Calculated properties

With r2SCAN on HSE06 geometries, we obtain for the Ti_{i} defect in β-silicon nitride (charge +2, spin 1, about S6 symmetry, nucleus: N with 3 Si at 1.70 to 1.73 Å, 4.47 Å from the atom with the most spin, mean of 6 alike) a ¹⁴N quadrupole coupling constant e²qQ/h of -2.36 MHz and a spin density integrated over the atom's Voronoi cell of 0.002 electrons.